Relaxed structures from a DFT study of an adatom of S on free-standing monolayer 1T-HfS2

They can include metastable forms and reference structures, such as a clean host or a free molecule. Learned potentials proposed many of the starting structures, and made any amorphous part.

A slab (Hf36S73, charge -2), relaxed in HSE06:
109
Lattice="21.8967 0 0 -10.9484 18.9631 0 0 0 19" pbc="T T F"
S 9.127 7.376 7.422
S 7.293 4.182 7.473
S 10.959 4.183 7.476
S 5.443 7.384 7.475
S 12.805 7.383 7.475
S 7.277 10.559 7.477
S 10.973 10.557 7.475
S 5.413 0.99 7.635
S 9.125 0.996 7.56
S 12.844 0.99 7.642
S 3.652 4.217 7.557
S 14.601 4.212 7.562
S 1.739 7.349 7.638
S 16.514 7.348 7.641
S -3.614 10.533 7.649
S -0.033 10.535 7.649
S 3.602 10.564 7.559
S 14.649 10.564 7.56
S -5.458 13.727 7.649
S -1.822 13.696 7.647
S 9.124 13.697 7.56
S 5.455 13.785 7.64
S 12.797 13.787 7.64
S -3.667 16.828 7.65
S 1.809 13.727 7.651
S 0.021 16.827 7.65
S -1.825 7.327 7.765
S -7.339 16.875 7.763
S 3.69 16.882 7.768
S 1.649 0.945 7.957
S 16.605 0.942 7.978
S -0.186 4.115 7.967
S 18.434 4.114 7.974
S 7.294 17.066 7.968
S 10.957 17.069 7.973
S 20.072 1.053 8.299
Hf 9.125 3.157 8.911
Hf 7.298 6.32 8.859
Hf 10.952 6.32 8.865
Hf 5.472 9.483 8.912
Hf 9.125 9.485 8.865
Hf 12.778 9.484 8.911
Hf 1.829 3.162 9.029
Hf 5.472 3.154 8.974
Hf 12.777 3.155 8.978
Hf 16.422 3.162 9.044
Hf 3.644 6.321 8.979
Hf 14.606 6.321 8.975
Hf -5.464 9.472 9.037
Hf 1.817 9.472 9.035
Hf 7.296 12.647 8.979
Hf 10.954 12.648 8.974
Hf -7.301 12.655 9.038
Hf 3.655 12.655 9.036
Hf 9.124 15.799 9.038
Hf -3.661 18.96 9.039
Hf 0.014 18.961 9.036
Hf -1.823 9.453 9.134
Hf -3.649 12.642 9.084
Hf 0.003 12.641 9.088
Hf -5.498 15.817 9.136
Hf -1.824 15.804 9.085
Hf 1.851 15.817 9.138
Hf 3.603 0.028 9.209
Hf 14.646 0.028 9.227
Hf 0.002 6.267 9.217
Hf 18.248 6.266 9.225
Hf 5.523 15.83 9.22
Hf 12.726 15.83 9.224
Hf 18.371 0.071 9.93
Hf 21.775 0.07 9.924
Hf 20.074 3.019 9.926
S 9.123 5.291 10.308
S 7.32 8.415 10.309
S 10.93 8.417 10.31
S 7.337 2.144 10.402
S 10.912 2.142 10.403
S 5.532 5.299 10.363
S 12.721 5.3 10.365
S 3.699 8.443 10.403
S 14.55 8.442 10.402
S 5.487 11.539 10.403
S 9.126 11.526 10.365
S 12.761 11.539 10.402
S 3.777 2.174 10.517
S 14.47 2.177 10.527
S 1.948 5.341 10.521
S 16.298 5.345 10.526
S -5.489 11.579 10.482
S -1.824 11.605 10.529
S 1.844 11.578 10.483
S 7.296 14.605 10.524
S 10.953 14.602 10.524
S -3.633 14.74 10.529
S -0.014 14.741 10.531
S -1.823 17.929 10.483
S -3.685 8.483 10.559
S 0.039 8.481 10.556
S -7.269 14.69 10.56
S 3.624 14.689 10.558
S -5.411 17.917 10.556
S 1.759 17.915 10.561
S -1.821 5.432 10.816
S -8.978 17.832 10.811
S 5.334 17.825 10.818
S 0.486 2.383 10.902
S 17.77 2.387 10.914
S 9.127 17.354 10.908
S 20.075 1.054 11.578

A slab (Hf36S73, charge -1, net moment 1 μB), relaxed in HSE06:
109
Lattice="21.8967 0 0 -10.9484 18.9631 0 0 0 19" pbc="T T F"
S 9.112 1.04 7.61
S 12.784 1.04 7.61
S 7.294 4.224 7.638
S 10.949 4.224 7.595
S 14.602 4.225 7.64
S 9.115 7.395 7.63
S 12.782 7.395 7.632
S -0.001 16.829 7.625
S 5.428 1.037 7.715
S 16.468 1.037 7.716
S 5.445 7.371 7.695
S 16.451 7.37 7.697
S -3.632 10.519 7.694
S -0.001 10.502 7.708
S 3.631 10.519 7.693
S 7.289 10.554 7.671
S 10.948 10.57 7.666
S 14.607 10.553 7.672
S -5.477 13.704 7.693
S -1.825 13.671 7.666
S 1.824 13.671 7.665
S 5.477 13.704 7.691
S 9.13 13.746 7.736
S 12.766 13.746 7.736
S -3.671 16.837 7.663
S 3.67 16.837 7.663
S 3.634 4.201 7.769
S 18.261 4.2 7.771
S -1.794 7.326 7.789
S 1.793 7.326 7.788
S -7.328 16.883 7.774
S 7.327 16.883 7.775
S 1.726 1.053 8.023
S 20.169 1.053 8.024
S -0.001 4.117 8.038
S 10.947 17.05 7.981
Hf 9.133 3.157 9.033
Hf 12.763 3.157 9.034
Hf 10.948 6.329 9.044
Hf 0 18.954 9.033
Hf 5.515 3.163 9.121
Hf 16.381 3.163 9.123
Hf 7.308 6.33 9.08
Hf 14.588 6.33 9.083
Hf -5.478 9.49 9.111
Hf 5.478 9.49 9.109
Hf 9.124 9.496 9.081
Hf 12.772 9.496 9.082
Hf -3.652 12.638 9.117
Hf -0.001 12.631 9.114
Hf 3.651 12.638 9.116
Hf -7.306 12.666 9.13
Hf 7.305 12.666 9.129
Hf 10.948 12.661 9.136
Hf -1.828 15.795 9.077
Hf 1.827 15.795 9.077
Hf -3.647 18.953 9.079
Hf 3.646 18.953 9.08
Hf 3.666 6.33 9.206
Hf 18.23 6.33 9.208
Hf -1.825 9.467 9.16
Hf 1.824 9.468 9.159
Hf -5.484 15.8 9.154
Hf 5.483 15.8 9.153
Hf 9.157 15.847 9.231
Hf 12.738 15.847 9.23
Hf -7.296 18.953 9.246
Hf 7.294 18.953 9.248
Hf 1.947 3.182 9.345
Hf 19.95 3.181 9.347
Hf -0.001 6.306 9.312
Hf -0.001 0.175 9.756
S 7.369 2.1 10.514
S 10.948 2.098 10.466
S 14.527 2.1 10.515
S 9.146 5.26 10.483
S 12.75 5.259 10.484
S 7.317 8.429 10.524
S 10.948 8.419 10.501
S 14.579 8.429 10.526
S 5.47 11.586 10.549
S 9.121 11.573 10.549
S 12.775 11.573 10.549
S -3.62 14.743 10.546
S 3.619 14.743 10.545
S 0 14.754 10.521
S -1.8 17.908 10.495
S 1.799 17.907 10.495
S 5.542 5.274 10.568
S 16.355 5.274 10.57
S -3.677 8.46 10.598
S 0 8.479 10.646
S 3.677 8.46 10.596
S -5.471 11.587 10.551
S -1.825 11.601 10.561
S 1.824 11.601 10.56
S -7.261 14.718 10.603
S 7.26 14.718 10.603
S 10.948 14.708 10.644
S -5.392 17.892 10.593
S 5.391 17.891 10.594
S 3.859 2.099 10.684
S 18.036 2.098 10.686
S -1.89 5.345 10.721
S 1.89 5.345 10.721
S -8.983 17.81 10.791
S 8.982 17.809 10.792
S -1.035 1.939 11.405
S 1.034 1.94 11.403

A slab (Hf36S73, charge -2), relaxed in HSE06:
109
Lattice="21.8967 0 0 -10.9484 18.9631 0 0 0 19" pbc="T T F"
S 9.113 1.041 7.616
S 12.784 1.041 7.616
S 7.296 4.225 7.64
S 10.948 4.223 7.591
S 14.601 4.225 7.64
S 9.117 7.395 7.628
S 12.78 7.395 7.629
S 0 16.833 7.628
S 5.428 1.037 7.72
S 16.469 1.037 7.722
S 5.449 7.369 7.689
S 16.448 7.369 7.691
S -3.633 10.52 7.684
S 0 10.502 7.689
S 3.632 10.52 7.684
S 7.29 10.555 7.659
S 10.949 10.574 7.662
S 14.607 10.555 7.66
S -5.478 13.707 7.688
S -1.826 13.675 7.662
S 1.826 13.676 7.662
S 5.478 13.707 7.688
S 9.132 13.751 7.735
S 12.766 13.75 7.735
S -3.67 16.841 7.659
S 3.67 16.842 7.66
S 3.636 4.198 7.753
S 18.261 4.197 7.755
S -1.791 7.321 7.784
S 1.791 7.321 7.784
S -7.33 16.887 7.776
S 7.33 16.888 7.777
S 1.731 1.057 8.032
S 20.165 1.058 8.034
S 10.948 17.05 7.974
S -0.001 4.111 8.053
Hf 9.133 3.16 9.04
Hf 12.765 3.16 9.04
Hf 10.948 6.33 9.045
Hf 0 18.957 9.042
Hf 5.514 3.169 9.126
Hf 16.383 3.169 9.127
Hf 7.306 6.331 9.079
Hf 14.591 6.33 9.08
Hf -5.472 9.485 9.105
Hf 5.472 9.486 9.104
Hf 9.123 9.495 9.077
Hf 12.774 9.494 9.077
Hf -3.65 12.636 9.111
Hf 0 12.626 9.108
Hf 3.651 12.637 9.111
Hf -7.304 12.664 9.125
Hf 7.304 12.665 9.124
Hf 10.948 12.662 9.133
Hf -1.828 15.796 9.079
Hf 1.828 15.796 9.08
Hf -3.647 18.957 9.086
Hf 3.647 18.958 9.087
Hf 3.666 6.327 9.202
Hf 18.231 6.327 9.203
Hf -1.825 9.463 9.15
Hf 1.825 9.464 9.15
Hf -5.483 15.802 9.153
Hf 5.483 15.803 9.154
Hf 9.156 15.849 9.235
Hf 12.74 15.849 9.234
Hf 0 6.307 9.312
Hf -7.293 18.959 9.253
Hf 7.293 18.959 9.255
Hf 1.958 3.191 9.357
Hf 19.938 3.191 9.362
Hf 0.001 0.172 9.756
S 7.369 2.103 10.528
S 10.948 2.1 10.473
S 14.527 2.103 10.53
S 9.145 5.263 10.486
S 12.751 5.263 10.486
S 7.315 8.432 10.521
S 10.948 8.423 10.506
S 14.581 8.432 10.522
S -5.469 11.588 10.543
S 5.469 11.588 10.543
S 9.12 11.575 10.545
S 12.776 11.575 10.546
S -3.62 14.741 10.545
S 3.62 14.741 10.546
S 0 14.751 10.526
S -1.8 17.908 10.5
S 1.799 17.908 10.501
S 5.544 5.28 10.57
S 16.352 5.28 10.572
S -3.676 8.463 10.603
S 0 8.482 10.642
S 3.676 8.463 10.602
S -1.825 11.602 10.553
S 1.825 11.602 10.553
S -7.258 14.718 10.609
S 7.259 14.717 10.609
S 10.949 14.709 10.648
S -5.392 17.892 10.598
S 5.392 17.892 10.599
S 3.867 2.103 10.694
S 18.029 2.102 10.697
S -1.893 5.353 10.727
S 1.894 5.353 10.725
S -8.985 17.811 10.797
S 8.986 17.81 10.797
S -1.034 1.937 11.409
S 1.037 1.939 11.408

A slab (Hf36S73, charge -1, net moment 1 μB), relaxed in rev-vdW-DF2:
109
Lattice="21.7761 0 0 -10.888 18.8586 0 0 0 19" pbc="T T F"
S 9.064 1.035 7.622
S 12.712 1.036 7.623
S 7.265 4.2 7.645
S 10.889 4.201 7.602
S 14.511 4.2 7.647
S 9.068 7.354 7.635
S 12.709 7.354 7.636
S 0 16.74 7.629
S 5.399 1.029 7.724
S 16.377 1.029 7.725
S 5.421 7.33 7.693
S 16.355 7.33 7.695
S 0 10.445 7.69
S -3.615 10.463 7.686
S 3.615 10.463 7.684
S 7.252 10.497 7.665
S 10.888 10.515 7.667
S 14.525 10.497 7.666
S -5.449 13.631 7.693
S -1.817 13.598 7.662
S 1.816 13.599 7.661
S 5.449 13.631 7.692
S 9.08 13.672 7.739
S 12.697 13.672 7.739
S -3.651 16.746 7.665
S 3.651 16.746 7.665
S 3.642 4.185 7.765
S 18.134 4.185 7.767
S -1.783 7.28 7.783
S 1.782 7.279 7.782
S -7.287 16.794 7.781
S 7.287 16.795 7.781
S 1.703 1.039 8.034
S 20.072 1.039 8.035
S -0.001 4.072 8.038
S 10.888 16.956 7.994
Hf 5.513 3.147 9.144
Hf 9.092 3.143 9.064
Hf 12.684 3.143 9.065
Hf 16.263 3.146 9.146
Hf 7.277 6.302 9.104
Hf 10.888 6.298 9.069
Hf 14.5 6.301 9.107
Hf -5.455 9.446 9.123
Hf 5.455 9.446 9.121
Hf 9.076 9.444 9.1
Hf 12.7 9.444 9.101
Hf -7.266 12.594 9.148
Hf -3.63 12.569 9.128
Hf 0 12.565 9.123
Hf 3.63 12.569 9.126
Hf 7.266 12.594 9.147
Hf -1.815 15.706 9.095
Hf 1.815 15.706 9.094
Hf -3.617 18.845 9.102
Hf 0 18.847 9.059
Hf 3.616 18.845 9.103
Hf 3.66 6.321 9.224
Hf 18.116 6.321 9.225
Hf -1.815 9.423 9.159
Hf 1.815 9.423 9.158
Hf 10.888 12.587 9.158
Hf -5.448 15.707 9.175
Hf 5.448 15.707 9.174
Hf 12.672 15.75 9.25
Hf 1.975 3.183 9.319
Hf 19.801 3.182 9.32
Hf 0 6.281 9.326
Hf 9.103 15.75 9.25
Hf -7.238 18.844 9.27
Hf 7.237 18.844 9.272
Hf -0.001 0.157 9.791
S 10.888 2.084 10.516
S 9.096 5.235 10.527
S 12.68 5.235 10.528
S 10.888 8.376 10.544
S -1.79 17.806 10.537
S 1.789 17.805 10.537
S 7.333 2.086 10.563
S 14.443 2.086 10.564
S 5.514 5.251 10.6
S 16.262 5.25 10.602
S -3.652 8.421 10.63
S 3.653 8.421 10.628
S 7.276 8.387 10.559
S 14.5 8.387 10.561
S -5.437 11.522 10.581
S -1.813 11.535 10.584
S 1.813 11.535 10.583
S 5.437 11.522 10.58
S 9.07 11.51 10.584
S 12.706 11.51 10.585
S -7.217 14.634 10.642
S 7.216 14.634 10.642
S -3.598 14.659 10.581
S 0 14.669 10.558
S 3.598 14.658 10.58
S -5.361 17.793 10.633
S 5.36 17.792 10.634
S 3.846 2.092 10.715
S 17.929 2.091 10.718
S -1.882 5.31 10.738
S 1.883 5.31 10.737
S 0 8.433 10.666
S 10.888 14.626 10.682
S -8.932 17.705 10.832
S 8.932 17.704 10.833
S -1.052 1.951 11.398
S 1.052 1.951 11.396
